A15 V3Sb (Pm-3n) | GGA-PBE | formation energy -0.21 eV per atom